First-principles data

Q: What does MS2 give for Ni2AgAl [Fm-3m] (remark: doubtful: it includes the strain energy of another functional's geometry)?
A: The E_form is -0.14 eV atom⁻¹.

Q: What does GGA-PBE give for Hf5TaC4 [P-3m1] (remark: doubtful: it includes the strain energy of another functional's geometry)?
A: The E_form is -0.68 eV atom⁻¹.